First-principles data

PbMoSe3Te (Pm) by DFT (LDA) → mean atomic volume 24.5 Å³/atom